MACE-MPA-0 (machine-learned potential) predicts that a neutral Ge vacancy in BeHgGeSe4 (I-4) (35-atom cell, from the pure elements) has a formation energy E_f of 3.18 eV. DFT-r2SCAN predicts that the (100) surface plane of Ga1 In5 Sb6 (#5) (20.5 Å slab) has an ionization potential of 4.68 eV. HISS gives Mg3YZn3 (P63/m) a DOS within ~0.4 eV of EF of 0.285 states/eV per atom. DFT-r2SCAN gives the (110) surface plane of Al2 Ir3 Mo1 (#123) (12.2 Å slab) an E_surf of 2.66 J/m^2. DFT (LDA) predicts that the (110) surface plane of Cl2 K1 Tl1 (#225) (5.3 Å slab) (remark: doubtful: it includes the strain energy of another functional's geometry) has an E_surf of 0.22 J/m^2. GFN1-xTB (tight binding) gives a neutral germanium self-interstitial (Geᵢ) in C1 Ge10 Si1 (#8) (cell size N_atoms = 36) (remark: doubtful: the average over energy may be far from the value at the Fermi level itself, and can even change the other way) a DOS within ~0.4 eV of EF of 0.096 states/eV per atom. r2SCAN+D3(BJ) predicts that Si6 Ti2 V1 (#21) has a DOS within ~0.4 eV of EF of 0.345 states/eV per atom. SevenNet-0 (machine-learned potential) predicts that the (110) surface plane of Au2 Ba1 Si1 (#141) (5.6 Å slab) has an E_surf of 0.51 J/m^2. DFT-r2SCAN gives a ruthenium substitutional on iron (RuFe) in B4 Co2 Fe1 Ni1 (#6) (on 1 of 4 sublattice sites) a lattice parameter a of 3.920 Å, a cell parameter along the b axis of 3.067 Å, a c-axis lattice parameter of 5.176 Å, a ⟨d⟩ from the doped site to its 7 NNs of 2.163 Å and a relative change in volume per atom of 1.926 %. BEEF-vdW gives Ru2Pt2CuAgAl12 (I4mm) a DOS within ~0.4 eV of EF of 0.358 states/eV per atom. DFT-r2SCAN gives Zr3TiO8 (Cmmm) a formation energy per atom of -3.57 eV/atom. mBEEF predicts that a neutral S-on-Se antisite (site 2 of 7) in Ti2Pt2SSe7 (P3m1) (36-atom cell, from the pure elements) (remark: doubtful: it includes the strain energy of another functional's geometry) has a formation energy E_f of -0.32 eV. MVS gives Al2 Ru1 (#139) a median optical transition energy E_med of 3.644 eV. DFT-HSE06 gives the (112̄0) surface plane of Co2 Fe1 Ni1 (#160) (3.7 Å slab) (remark: doubtful: the run may have ended in a false, metastable or unconverged electronic or spin state) a DOS within ~0.2 eV of EF of 0.148 states/eV per atom, a near-EF spin polarization of 62.01 % and a largest local magnetic moment (spin contribution) of 3.279 Bohr magnetons. PBEsol+D3(BJ) predicts that a lead substitutional on sodium (PbNa) (site 3 of 3) in Cl6 In1 Na3 (#146) (on 1 of 9 sublattice sites) has a total spin moment per cell of 1 Bohr magnetons and a largest local magnetic moment (spin contribution) of 0.433 Bohr magnetons. DFT-PBEsol predicts that the (010) surface plane of Au6 La5 Sr1 (#65) (7.9 Å slab) has a DOS within ~0.2 eV of EF of 0.941 states/eV per atom. BLYP gives the (001) surface of VNiGe (P21/m) (6.7 Å film) a DOS within ~0.2 eV of EF of 0.704 states/eV per atom. DFT-r2SCAN gives Fe5 Pt4 (#139) a calculated VBM–CBM gap of 0.00 eV. EAM (force field) predicts that Al7 Co3 Ni4 (#99) has a K0 of 114 GPa. DFT-PBEsol predicts that Al2 Ga2 Li4 Se3 Te5 (#1) has a V/N of 26.9 A^3/atom. r2SCAN+D3(BJ) gives a sheet of Hf5 S6 Se4 (#12) (2 layers thick) an electron affinity of 5.04 eV. DFT-PBEsol gives a neutral Pd vacancy (site 2 of 4) in NbPd9Al2 (P4/mmm) (48-atom cell) a DOS within ~0.4 eV of EF of 0.454 states/eV per atom. PBEsol+SOC gives the (112̄0) surface plane of Er1 Li1 S2 (#166) (3.9 Å slab) a magnetic moment of 0.71 μB per atom. BLYP predicts that Ag2 Ba1 In4 Pd1 (#166) (remark: doubtful) has a DOS within ~0.2 eV of EF of 0.407 states/eV per atom. MS-B86bl predicts that Pb8 Sc1 Zr7 (#8) (remark: doubtful: it includes the strain energy of another functional's geometry) has a formation energy per atom of -0.22 eV/atom. mBEEF predicts that As2 Hf1 Mn1 (#164) (remark: doubtful: it includes the strain energy of another functional's geometry) has a formation energy per atom of -0.69 eV/atom. DFT-PBEsol predicts that the (101) surface plane of Sn3 Y5 (#140) (5.4 Å slab) has a calculated VBM–CBM gap of 0.00 eV. DD-RSH-CAM predicts that a gallium substitutional on aluminum (GaAl) (site 2 of 2) in Al2 In1 N6 Sc3 (#6) (on 1 of 8 sublattice sites) has a calculated width of the largest electronic gap close to EF of 2.753 eV and a calculated E_gap (HOMO-LUMO) of 2.753 eV. r2SCAN+SOC predicts that a bismuth substitutional on tantalum (BiTa) in MAX-phase Ta₂GaC (on 1 of 16 sublattice sites) has a DOS within ~0.4 eV of EF of 0.344 states/eV per atom. DFT-PBEsol predicts that a neutral molybdenum vacancy (VMo) (site 1 of 2) in La3 Mo1 O6 (#148) (cell size N_atoms = 40) (remark: not the ground state; doubtful: two programs disagree under PBEsol) has a total spin moment per cell of 6 Bohr magnetons. DFT-PBEsol predicts that a neutral arsenic-on-gallium antisite (AsGa) in Al4 As6 Ga1 In1 (#156) (48 atoms per supercell, pure elements as reference) has a formation energy E_f of 1.74 eV. DFT-r2SCAN predicts that a neutral Ti vacancy (site 2 of 3) in HfTi3O8 (Cm) (36-atom cell) has a total spin moment per cell of 4 Bohr magnetons and a largest local magnetic moment (spin contribution) of 0.748 Bohr magnetons.